ScBaSiF (P4/nmm) (+1.5% biaxial (100) strain at constant perpendicular cell length) was studied in GW (G0W0@r2SCAN), where its calculated energy band gap equals 1.68 eV.

potassium silver hafnium selenide (KAg3HfSe4) (P-43m) was studied in GAM (remark: without LO-TO splitting), where its highest-frequency Γ mode without LO–TO splitting equals 222 1/cm.